We ran DFT-r2SCAN on GeSiHCl (space group P3m1) and found that its rigidity modulus is 13 GPa and its Young's modulus is 31 GPa.

When a (20-1)-oriented Y₃BiS₆ surface (space group P2₁/m) is calculated with DFT-r2SCAN, the surface energy per unit area is 0.51 J/m^2.